Calculated properties

crystal  space group  functional  birefringence  refractive index
Mg2Ti3O8  P31c  r²SCANh, of the electrons alone, at long wavelengths  0.376  2.047
TaNbO5  Cc  r²SCANh, of the electrons alone, at long wavelengths  0.212  2.251